Computed values

crystal  system  method  remark  result
beta-Si3N4  As_Si center, spin state with total moment 0 μB for defect charge +1 and 1 μB for defect charge 0  r2SCAN meta-GGA  one charge is never the lowest (negative U); such energies were too low in their lab check  vertical luminescence energy for conduction-band electron capture, initial defect charge +1 0.73 eV; vertical absorption energy for exciting an electron from the defect at charge 0 to the conduction band 3.62 eV; vertical optical emission energy, defect to valence band, charge 0 before capture 1.37 eV; vertical excitation energy from the VBM to the defect level, initial charge state +1 4.26 eV
Al_Hf in the Pt(111)–m-HfO2(010)–Pt(111) capacitor stack  interface 1, m-HfO2 side, 3.1 Å from the electrode's surface plane, site bonded to 7 O, 9.4×10¹³ /cm²  r2SCAN meta-GGA  one site in one model; the defect moves or rebonds away from this site; only its sign was checked against measurements  change in electron barrier height, ΔΦB,n (positive = higher EWF) 0.10 eV
clean Cu(111) surface  C atom (bonded to 3 H and C) of intact adsorbed Si(nPr)(OMe)3, adsorbate coverage of 0.67 per nm²  r²SCAN ΔSCF on r²SCAN+rVV10 geometries  not checked against measurements; the hole is probably overscreened in this small cell  core-level C 1s binding-energy shift (relative to C bonded to 3 H and C in gaseous Si(nPr)(OMe)3, after adding the adsorbate-free surface's work function) -0.52 eV; final-state (screening) part of the C 1s shift (relative to C bonded to 3 H and C in gaseous Si(nPr)(OMe)3, after adding the adsorbate-free surface's work function) -1.46 eV
non-crystalline Ga-Zn oxide of metal composition Ga:Zn = 1:2  O vacancy (charge +1; the missing O was bonded to 2 Ga and 1 Zn; nearest metals Ga at 1.7 Å, Zn at 1.9 Å, Zn at 2.5 Å, Ga at 3.2 Å and Zn at 3.6 Å)  HSE06 hybrid DFT  not checked against measurements; a learned potential made the glass  energy relative to the average of the two neighboring charge states (positive if this form is never stable) 1.18 eV